DFT results

Within r2SCAN, substitutional Ru on the C site in orthorhombic silicon carbodiimide nitride in Aea2, no. 41 (remark: this charge state isn't settled) is found to have a Q_Bader(Ru), q = 0 of 1.17 e and a Q_Bader(Ru), q = -2 of 1.01 e.

Within r2SCAN, Ru in an interstitial position in cubic dysprosium(III) oxide is found to have a Q_Bader(Ru), q = +5 of 1.91 e, a Q_Bader(Ru), q = +4 of 1.60 e, a Q_Bader(Ru), q = +3 of 1.28 e, a Q_Bader(Ru), q = +2 of 0.89 e, a Q_Bader(Ru), q = +1 of 0.51 e and a Q_Bader(Ru), q = 0 of 0.12 e.